DFT results

Q: What does r2SCAN+rVV10 give for Ca3V2O8 in R-3m?
A: The formation energy is -3.1 eV per atom.
As measured, Ca3V2O8 (R3c) has a formation enthalpy of -3777.9 kJ/mol (298 K).